Computed values

near-interface Sn_Ga plus H in an a-HfO2/a-InGaZnO4 stack, distance from interface 1 into the amorphous InGaZnO4: 6.2 Å | r2SCAN meta-GGA (remark: one site in one model; one charge is only metastable; the same calculation in HSE06 missed its lab check) | transition level above valence band of amorphous InGaZnO4 (+2/+1): 2.55 eV
a-InGaZnO4 (low density, 5.24 g/cc), Ga atom (neighbours O at 1.82, 1.84 and 1.90 Å; H at 1.56 Å; nearest metal Zn at 3.09 Å; 1.56 Å from the defect) at interstitial H (charge -1; as H on metal; nearest metals Ga at 1.6 Å, Zn at 3.1 Å, Zn at 3.2 Å, Ga at 3.2 Å and Zn at 3.3 Å) | r2SCAN ΔSCF (remark: not checked against measurements; a learned potential made the glass; usually not the lowest form at this charge; without the cell's charged background, about 0.2 eV higher per unit of positive charge) | core-level Ga 2p binding-energy shift (relative to its element's mean in the defect-free film): -0.56 eV
CoCl2(s) in R-3m, etch reaction CoCl2(s) + HI(g) → CoClI(g) + HCl(g) | r2SCAN+rVV10 | overall reaction energy per atom removed: 2.12 eV
Nb2OsB2 in P4/mnc, r2SCAN structure | LAK + Boltzmann transport with a constant mean free path (remark: the same calculation in r2SCAN missed its lab check) | ordinary weak-field Hall coefficient at 295 K (negative if electron-like) (field along a): 5.35 ×10⁻¹⁰ m³/C | ordinary weak-field Hall coefficient at 295 K (negative if electron-like) (field along c): -7.13 ×10⁻¹⁰ m³/C | ordinary weak-field Hall coefficient at 295 K (negative if electron-like) (averaged over directions): 1.19 ×10⁻¹⁰ m³/C
the gas-phase reaction Ti(OiPr)4 → Ti(OiPr)3 + OiPr | a collision-limit estimate on PBE0-D3(BJ) (remark: not checked against measurements) | log10 of an upper bound on the high-pressure rate constant in s⁻¹ (200 °C): -20.9 | log10 of an upper bound on the high-pressure rate constant in s⁻¹ (300 °C): -13.4 | log10 of an upper bound on the high-pressure rate constant in s⁻¹ (400 °C): -8.0
Ti substituting for one Si atom in the outermost atomic layer of Si-terminated NbSi2(10-12) | r2SCAN+rVV10 on rescaled rev-vdW-DF2 geometries (remark: the same calculation in rev-vdW-DF2 missed its lab check on pure metals) | substitution energy (Ti taken from solid Ti, Si returned to solid Si): 1.30 eV | segregation energy (from the like site 4.1 Å deep, negative if this site is favored): 0.34 eV
H-passivated 4H-SiC(0001), reaction SiH2Cl2(g) + H* → SiH2Cl* + HCl(g) (exchange with a surface group; the two bonds swap partners) at a surface Si atom, 0.98 nm² simulation cell | transition-state theory on ωB97M-V//r2SCAN+rVV10 (remark: not checked against measurements) | log10 of the rate of crossing the barrier in s⁻¹ (from the gas at 1 Torr, per free site, 1100 °C): -9.1 | log10 of the rate of crossing the barrier in s⁻¹ (from the gas at 1 Torr, per free site, 1350 °C): -7.3 | log10 of the rate of crossing the barrier in s⁻¹ (from the gas at 1 Torr, per free site, 1600 °C): -5.9
N on O's site in amorphous In-Ga-Zn oxide (In:Ga:Zn = 2:1:1), at an O site originally bonded to Zn at 1.98 Å, In at 2.07 Å, In at 2.15 Å, In at 2.28 Å | HISS (remark: a learned potential made the glass; not checked against measurements, and a related check on crystals missed; a single hole may be bound too weakly; one site in one model) | transition level below conduction band (+1/0): 0.53 eV | transition level below conduction band (0/-1): 1.47 eV | transition level above valence band (+1/0): 2.63 eV | transition level above valence band (0/-1): 1.69 eV
gaseous GaMe2(tBu)⁻, doublet, anion of: (tert-butyl)dimethylgallium | ωB97X-D3(BJ) (remark: the ion is at best metastable) | shortest Ga-C distance (center to ligand): 2.038 Å | longest Ga-C distance (center to ligand): 2.062 Å | smallest C-Ga-C angle: 109 degrees | largest C-Ga-C angle: 110 degrees
m-HfO2 (-111) slab in vacuum (P21/c, 6 cation layers), bare, doped with 1 Ta for Hf and 1 N for O per 44 Å² cell, dopants in the outermost cation layer | r2SCAN on r2SCAN+rVV10 geometries (remark: the same calculation in r2SCAN+rVV10 missed its lab check) | segregation energy from the film's middle (negative if favorable): -0.446 eV per Ta
the first transition state in the aqueous cleavage of the Si-O bond of Si(OPO(OH)2)(OSiH3)2-OSiH3 (a cluster model of SiO2) by acid hydrolysis with H3O⁺, 3 further explicit waters, etchant at 1 mol/L, associative path; at this point: Si-O forms | B3LYP-D4/C-PCM | Si-O distance (bond to the leaving group): 1.618 Å | magnitude of the imaginary frequency: 85 cm-1 | Si-O distance (forming bond): 2.203 Å | angle between the forming bond and the bond to the leaving group: 83 degrees
clean Cu(111), C atom (bonded to 2 H, O and C; one of 2 alike) of intact adsorbed ethylene glycol, coverage 1.14 × 10¹⁴ cm⁻² | r2SCAN+rVV10 | bond length C-H: 1.10 Å | bond length C-O: 1.42 Å | bond length C-C: 1.51 Å | height above the adsorbate-free surface's top heavy atom: 3.1 Å
atomic N adsorbed on Ru(0001) precovered with 3.9 CN per nm², 1.02 nm² cell | optB88-vdW//rev-vdW-DF2 (remark: the same calculation in rev-vdW-DF2 missed its lab check on clean surfaces) | formation energy (against NH3(g) and H2(g)): 0.05 eV | change in adsorption energy from the clean surface (positive if weaker): 0.43 eV
fluorinated (0001)-oriented alpha-phase Al2O3, fluorine areal density 15.3×10¹⁴ cm⁻², ligand transfer F* + GeCl4 → Cl* + GeFCl3, which hands Cl to a top Al atom (originally bonded to 3 O and 3 F), in-plane supercell area: 1.37 nm2 | r2SCAN+rVV10 (remark: not checked against measurements; a surface atom is also pulled from its site) | reaction energy (from the separated reactants to the adsorbed products, before desorption): 2.22 eV
hexagonal GaN, rhodium at an interstitial site, total magnetic moment 1 μB for q = 0 and 0 μB for q = -1, metastable configuration at q = 0 | HSE06 hybrid DFT (remark: such barriers missed their lab check, and real ones can be far lower) | classical capture barrier from the configuration-coordinate curves (electron capture at charge 0): 0.01 eV | Marcus capture barrier (electron capture at charge 0): 0.01 eV | Marcus capture barrier (hole capture at charge -1): 1.73 eV
bare TiN(100) slab, reaction Mo(NtBu)2(NMe2)2 → Mo(NtBu)2(NMe2)* + NMe2* (Mo(NtBu)2(NMe2)2 = bis(tert-butylimido)bis(dimethylamido)molybdenum), 1.78 nm² periodic slab model | r2SCAN+rVV10 | Bader charge of the reacting Ti atom at the transition state: 1.91 e | Bader charge of the reacting Mo atom at the transition state: 1.49 e | Bader charge of the reacting N atom at the transition state: -1.20 e